DFT results

According to r2SCAN on HSE06 geometries, Ga on Ti's site in rutile TiO2 (space group P42/mnm) (charge 0, spin 1/2, about C1 symmetry, nucleus: Ti with 6 O at 1.91 to 2.02 Å, 4.57 Å from the atom with the most spin) (remark: in a test radical the isotropic part was over 25% off the all-electron value) has an isotropic HFCC of titanium-47 of -0.23 MHz and an axial component of the ⁴⁷Ti hyperfine tensor, (A∥ − a_iso)/2 of -0.15 MHz.